First-principles data

[r2SCAN-D4/SMD//B3LYP-D4 with 12 explicit outer waters] the aqueous equilibrium [SiO(OH)3]⁻ + C7H6O3 ⇌ [Si(C7H4O3)(OH)3]⁻ + H2O, ligand, in any protonation state: salicylate (remark: not checked against measurements, and ωB97M-V/SMD's mean absolute error on binding constants is 1.8 log units): log K value for the reaction at 25 °C = -0.1
[r2SCAN-D4/SMD//B3LYP-D4 with 12 explicit outer waters] [Ge(OH)4](aq) + C2H6O2(aq) = [Ge(C2H5O2)(OH)3](aq) + H2O, ligand, in any protonation state: ethylene glycol (remark: not checked against measurements, and ωB97M-V/SMD's mean absolute error on binding constants is 1.8 log units): log K value for the reaction at 25 °C = -0.1
[PBE0-D3(BJ)/SMD//B3LYP-D4 with no outer waters] the aqueous equilibrium [B(OH)3] + C2H5NO2 ⇌ [B(C2H4NO2)(OH)2] + H2O, ligand, in any protonation state: glycinate (remark: not checked against measurements, and ωB97M-V/SMD's mean absolute error on binding constants is 8.1 log units): log K value for the reaction at 25 °C = -1.3
[DLPNO-CCSD(T)/CBS//B3LYP-D4 plus ωB97M-V/SMD solvation with no outer waters and a literature proton hydration energy] aqueous-phase complexation reaction Hf(OH)4(H2O)2 + HCO3⁻ + H⁺ ⇌ Hf(CO3)(OH)2(H2O)3 + H2O, ligand, in any protonation state: carbonate (remark: not checked against measurements, and ωB97M-V/SMD's mean absolute error on binding constants is 8.1 log units): log K value for the reaction at 25 °C = 12.5